Computed values

CdI2-type SnSe2, (0001) plane strained biaxially by -1.5% by r²SCAN+D3(BJ) → calculated E_g (direct) 1.455 eV; vs measured: unstrained SnSe2 (CdI2 type (C6), P-3m1): smallest direct gap 1.62 eV (direct transition, optical absorption)
Ag3Cu2La (P6/mmm) by OFR2 → volume per atom 18.5 A^3/atom